{"compound": "wurtzite GaN", "space_group": "P63mc", "system": "Be on Ga's site next to Mg on Ga's site, net spin 1 μB at charge +1 and 0 μB at charge 0", "method": "r2SCAN meta-GGA", "remark": "one charge is never the lowest (negative U); the spin is unsure; one charge would lose its carrier to a band", "mass-weighted displacement ΔQ between the charge states (+1/0) [amu^½ Å]": 1.97, "largest displacement of an atom between the charge states (+1/0) [Å]": 0.19}
{"compound": "4H-SiC", "space_group": "P63mc", "system": "H_i-Mg_Si complex, at the k site of Si, total magnetic moment 1 μ_B for q = 0 and 0 μ_B for q = -1", "method": "r2SCAN meta-GGA", "mass-weighted displacement ΔQ between the charge states (0/-1) [amu^½ Å]": 0.58, "largest displacement of an atom between the charge states (0/-1) [Å]": 0.05}
{"compound": "diamond (C)", "system": "Mn substitutional, spin-polarized, total moment 1 μB at charge state 0 and 0 μB at charge state -1", "method": "r2SCAN meta-GGA", "mass-weighted displacement ΔQ between the charge states (0/-1) [amu^½ Å]": 0.17, "largest displacement of an atom between the charge states (0/-1) [Å]": 0.01}
{"compound": "Si substituting for Al near the a-Al2O3/a-SiO2 interface", "system": "at a depth of 4.9 Å in amorphous Al2O3 from interface 2, 5-fold coordinated by O", "method": "HSE06 hybrid DFT", "remark": "one site in one model; the glass itself may hold the carrier; includes a wider rearrangement of the stack; involves a charge at which the stack's own anions bond to each other; this method missed its lab check; includes rebonding", "mass-weighted displacement ΔQ between the charge states (+3/+1) [amu^½ Å]": 20.2}
{"compound": "wurtzite BeO", "space_group": "P63mc", "system": "v_O defect, spin state with total moment 1 μB for defect charge -3 and 0 μB for defect charge -4, metastable form of the defect at charge -3", "method": "r2SCAN meta-GGA", "remark": "one charge is never the lowest (negative U); the same atoms are lower as another defect; an unsure charge correction", "mass-weighted displacement ΔQ between the charge states (-3/-4) [amu^½ Å]": 2.54, "largest displacement of an atom between the charge states (-3/-4) [Å]": 0.71}
{"compound": "cubic Y2O3", "space_group": "Ia-3", "system": "vacancy of Y, on the Y site with 6 O neighbours at a mean 2.28 Å, net spin 0 μB at charge -1 and 1 μB at charge -2, in a metastable form at charge -1", "method": "DD-r2SCAN", "remark": "one charge is never the lowest (negative U); a lower electronic state was found; one charge would lose its carrier to a band", "mass-weighted displacement ΔQ between the charge states (-1/-2) [amu^½ Å]": 2.60, "largest displacement of an atom between the charge states (-1/-2) [Å]": 0.15}
{"compound": "HfZrO4", "space_group": "Pc", "system": "N_O defect, O site, 2 Hf + 2 Zr neighbours at a mean 2.19 Å, net moment 0 μB at charge +7 and 1 μB at charge +6, metastable form at charge +6", "method": "HSE06 hybrid DFT", "remark": "it has rearranged away from the named sites; one charge is never the lowest (negative U); an unsure charge correction; a lower structure may be missing", "mass-weighted displacement ΔQ between the charge states (+7/+6) [amu^½ Å]": 2.53, "largest displacement of an atom between the charge states (+7/+6) [Å]": 0.25}
{"compound": "β-Si3N4", "space_group": "P63/m", "system": "vacancy of Si next to interstitial H, net spin 1 μB at charge -2 and 0 μB at charge -3", "method": "DD-r2SCAN", "remark": "one charge is never the lowest (negative U)", "mass-weighted displacement ΔQ between the charge states (-2/-3) [amu^½ Å]": 1.29, "largest displacement of an atom between the charge states (-2/-3) [Å]": 0.13}
{"compound": "molybdenite (MoS2)", "space_group": "P63/mmc", "system": "Cl_S defect, total magnetization (μB): 0 for q = +1, 1 for q = 0", "method": "HISS", "mass-weighted displacement ΔQ between the charge states (+1/0) [amu^½ Å]": 1.89, "largest displacement of an atom between the charge states (+1/0) [Å]": 0.17}
{"compound": "beta-Ga2O3", "space_group": "C2/m", "system": "v_Ga-S_O complex, with the Ga site 4-coordinated by O (⟨d⟩ = 1.84 Å) and the O site 3-coordinated by Ga (⟨d⟩ = 1.87 Å), net spin moment 1 μ_B at q = +2, 0 μ_B at q = +1, q = +1 metastable", "method": "HISS", "remark": "it has rearranged away from the named sites; one charge is never the lowest (negative U); the same atoms are lower as another defect", "mass-weighted displacement ΔQ between the charge states (+2/+1) [amu^½ Å]": 4.74, "largest displacement of an atom between the charge states (+2/+1) [Å]": 0.38}
{"compound": "Ge", "system": "Bi_Ge-As_Ge complex, total magnetization (μB): 1 for q = +1, 0 for q = 0", "method": "r2SCAN meta-GGA", "remark": "one charge is never the lowest (negative U); it has rearranged away from the named sites", "mass-weighted displacement ΔQ between the charge states (+1/0) [amu^½ Å]": 10.82, "largest displacement of an atom between the charge states (+1/0) [Å]": 0.96}
{"compound": "zinc-blende GaP", "space_group": "F-43m", "system": "Rh on Ga's site, net spin 1 μB at charge +1 and 0 μB at charge 0", "method": "DD-r2SCAN", "remark": "the spin is unsure", "mass-weighted displacement ΔQ between the charge states (+1/0) [amu^½ Å]": 4.03, "largest displacement of an atom between the charge states (+1/0) [Å]": 0.21}
{"compound": "α-Al2O3", "space_group": "R-3c", "system": "interstitial Pt, net spin 1 μB at charge -1 and 0 μB at charge -2, in a metastable form at charge -2", "method": "HSE06 hybrid DFT", "remark": "one charge is never the lowest (negative U)", "mass-weighted displacement ΔQ between the charge states (-1/-2) [amu^½ Å]": 4.20, "largest displacement of an atom between the charge states (-1/-2) [Å]": 0.53}
{"compound": "alpha-quartz SiO2", "space_group": "P3221", "system": "F on O's site next to S on O's site, net spin 1 μB at charge 0 and 0 μB at charge -1, in a metastable form at charge -1", "method": "DD-r2SCAN", "remark": "one charge is never the lowest (negative U)", "mass-weighted displacement ΔQ between the charge states (0/-1) [amu^½ Å]": 7.76, "largest displacement of an atom between the charge states (0/-1) [Å]": 0.60}
{"compound": "H interstitial in the interfacial region of HfO2 on In-terminated (001) InAs", "system": "7.1 Å into the InAs from interface 2, the lower cation-terminated (001) face of InAs against HfO2, bonded to 1 As at charge +1, bonded to 1 In at charge -1", "method": "HSE06 hybrid DFT", "remark": "one site in one model; one charge is only metastable; its depth differs with its charge; this method missed its lab check; includes rebonding", "mass-weighted displacement ΔQ between the charge states (+1/-1) [amu^½ Å]": 12.7}
{"compound": "BN", "space_group": "F-43m", "system": "Cr on B's site, net spin 2 μB at charge +1 and 3 μB at charge 0", "method": "DD-r2SCAN", "mass-weighted displacement ΔQ between the charge states (+1/0) [amu^½ Å]": 1.10, "largest displacement of an atom between the charge states (+1/0) [Å]": 0.12}
{"compound": "Si", "system": "Si_i-Bi_Si complex, spin state with total moment 0 μB for defect charge +1 and 1 μB for defect charge 0, metastable form of the defect at charge 0", "method": "HISS", "mass-weighted displacement ΔQ between the charge states (+1/0) [amu^½ Å]": 1.24, "largest displacement of an atom between the charge states (+1/0) [Å]": 0.09}
{"compound": "cassiterite (SnO2)", "system": "Zn_Sn defect, total magnetization (μB): 1 for q = -1, 0 for q = -2", "method": "HSE06 hybrid DFT", "mass-weighted displacement ΔQ between the charge states (-1/-2) [amu^½ Å]": 3.22, "largest displacement of an atom between the charge states (-1/-2) [Å]": 0.17}
{"compound": "sphalerite (ZnS)", "system": "Cr_Zn defect, total magnetization (μB): 4 for q = 0, 5 for q = -1", "method": "HSE06 hybrid DFT", "mass-weighted displacement ΔQ between the charge states (0/-1) [amu^½ Å]": 2.26, "largest displacement of an atom between the charge states (0/-1) [Å]": 0.10}
{"compound": "InP", "system": "Re_In defect, total magnetization (μB): 2 for q = +2, 1 for q = +1", "method": "DD-r2SCAN", "mass-weighted displacement ΔQ between the charge states (+2/+1) [amu^½ Å]": 1.46, "largest displacement of an atom between the charge states (+2/+1) [Å]": 0.04}
{"compound": "ZnO", "system": "v_O-Ga_Zn complex, spin state with total moment 0 μB for defect charge +3 and 1 μB for defect charge +2, metastable form of the defect at charge +2", "method": "HISS", "remark": "one charge is never the lowest (negative U); the pair isn't bound at some charges", "mass-weighted displacement ΔQ between the charge states (+3/+2) [amu^½ Å]": 5.71, "largest displacement of an atom between the charge states (+3/+2) [Å]": 0.39}
{"compound": "rutile GeO2", "space_group": "P42/mnm", "system": "Hg_Ge defect, total magnetization (μB): 1 for q = +1, 2 for q = 0", "method": "HISS", "mass-weighted displacement ΔQ between the charge states (+1/0) [amu^½ Å]": 1.25, "largest displacement of an atom between the charge states (+1/0) [Å]": 0.10}
{"compound": "baddeleyite (ZrO2)", "system": "Se_O defect, O site type: 4 × Zr at mean 2.21 Å, spin polarization 0 μB at q = +6 and 1 μB at q = +5, metastable minimum used for q = +6", "method": "DD-r2SCAN", "remark": "it has rearranged away from the named sites; one charge is never the lowest (negative U); an unsure charge correction", "mass-weighted displacement ΔQ between the charge states (+6/+5) [amu^½ Å]": 8.73, "largest displacement of an atom between the charge states (+6/+5) [Å]": 0.71}
{"compound": "AlN", "system": "v_N-Be_Al complex, total magnetization (μB): 1 for q = +1, 0 for q = 0", "method": "HISS", "mass-weighted displacement ΔQ between the charge states (+1/0) [amu^½ Å]": 2.41, "largest displacement of an atom between the charge states (+1/0) [Å]": 0.35}